First-principles data

HSE06 predicts that CuNi2Co3 (space group P4/mmm, tetragonal) (remark: without LO-TO splitting) has a highest phonon wavenumber at q = 0 (without LO–TO splitting) of 282 cm-1.